A surface Mo atom (bonded to 10 Mo, and to I of the adsorbate; level with the adsorbate-free surface's top heavy atom; one of 8 alike) beside reacted TiI4 (split into I3Ti (on Mo) and I (on Mo)) on bare Mo(110) (coverage 0.89 per nm²) was studied in r²SCAN ΔSCF on r²SCAN+rVV10 geometries (remark: its lab check passed, but had no case like this; other products may be lower), where its Mo 3d5/2 core-level binding energy (CLBE, Fermi-level reference, aligned to one measured peak) equals 227.69 eV, its Mo 3d5/2 CLS relative to the substrate component equals -0.21 eV, its initial-state part of BE(Mo 3d5/2) − BE(substrate Mo 3d5/2) equals -0.09 eV and its final-state (screening) contribution to the Mo 3d5/2 binding energy shift from the substrate line equals -0.12 eV.